Simulation summary

At the HSE03 level, VSn2S6 (space group P-3m1, No. 164) shows a largest spin moment on one atom of 1.107 μB.

According to WC, KCdSb (space group P4/nmm, No. 129) ((001)-plane biaxial strain: +3%, cell clamped out of plane) has a mean in-plane stress, positive in tension of 1.781 GPa.

At the DFT (LDA) level, MgFeO2 (space group R-3m, No. 166) shows a density of states at the Fermi level of 0.450 states/eV per atom, a mean Fermi velocity of 2.466 10⁵ m/s, a spin polarisation near the Fermi level of -100 % and a largest spin moment on one atom of 3.510 μB.

According to RPBE, Tl6TaNbO8 (space group Amm2, No. 38) has a calculated smallest direct gap of 1.368 eV.

At the PBE+U level, LiFe11O17 (space group Cm, No. 8) shows a largest spin moment on one atom of 4.280 μB.

At the DFT-PBEsol level, niobium(IV) oxide (space group Pnma, No. 62) (at the lattice parameters of VO2) shows a density of states within about 0.4 eV of the Fermi level of 0.284 states/eV per atom.

At the DFT-PBE level, Rb4Br3Cl (space group Pm-3m) (remark: without LO-TO splitting) shows a top optical phonon of 89 cm-1.

At the MACE-MPA-0 (machine-learned potential) level, InLi7O4 (space group Pmmm, No. 47) shows a shear modulus (Hill average) of 27.55 GPa and a Young's modulus (Hill average) of 71.03 GPa.

According to DFT-r2SCAN, CaSrRu2O6 (space group Imm2, No. 44) has a net moment of 0.40 μB/atom.

According to DFT-PBEsol, Zr2CN (space group Pmmn) has a density of states within about 0.4 eV of the Fermi level of 0.231 states/eV per atom.

According to PBE+U, Na2EuIn4 (space group Cmcm, No. 63) has an energy of formation of -0.20 eV/atom.

At the PBE+U level, Ag2MnSi2O6 (space group Fdd2, No. 43) shows a largest spin moment on one atom of 4.580 μB.

According to r²SCAN+rVV10, CdSnSe2 (space group P-6m2) has a density of states within about 0.2 eV of the Fermi level of 0.197 states/eV per atom.

According to DFT (LDA), a freestanding sheet of Pb2SSe (uniaxial ΔL/L_0 = +2% along the in-plane direction orthogonal to a shortest lattice vector) (remark: doubtful) has an electron affinity of 3.40 eV.

At the PW91 level, Zr2Ti3N5 (space group R-3m, No. 166) (-1% (0001) biaxial strain) shows a density of states within about 0.2 eV of the Fermi level of 0.409 states/eV per atom.

According to DFT-PBEsol, VGeGa (space group Fdd2, No. 43) has a density of states within about 0.2 eV of the Fermi level of 0.419 states/eV per atom.

At the DFT-r2SCAN level, a freestanding sheet of Sn3GeSSe7 shows an ionization energy of 6.19 eV.

According to Stillinger-Weber (force field), Cd5HgS5Se (space group P3m1, No. 156) has an elastic constant C44 of 33.40 GPa, a Poisson's ratio (Hill average) of 0.251, a longitudinal speed of sound in a polycrystal of 4.472 km/s, a transverse speed of sound in a polycrystal of 2.579 km/s and an elastic Debye temperature of 290.3 K.

According to DFT-PBE, AuCd2 (space group Fm-3m, No. 225) has a volume of 23.7 Å³/atom.

At the DFT-PBE level, WS3 (space group P6/mmm) (at 2 GPa) shows a density of states within about 0.4 eV of the Fermi level of 0.538 states/eV per atom.

At the PET-OMat-S (machine-learned potential) level, BaHg2SnSe4 (space group I222, No. 23) shows a volume of 30.9 Å³/atom.

According to DFT-PBE, TaW3Si8 (space group I4/mmm, No. 139) (+1% axial strain in the [001] direction) has a lattice constant a of 4.574 Å, a lattice constant c of 16.06 Å, a density of 9.458 g/cm³, a mean distance to the nearest neighbour of 2.648 Å, a shortest distance from Ta to its first shell of neighbours of 2.653 Å and a longest distance from Ta to its first shell of neighbours of 2.689 Å.

According to DFT (LDA), a sheet of Sb4S3Se3 (+1% biaxial strain in its plane) (remark: doubtful) has an ionization energy of 5.64 eV.

At the PET-OMat-S (machine-learned potential) level, Zn2Bi (space group P6/mmm, No. 191) shows an energy of formation of 0.19 eV/atom.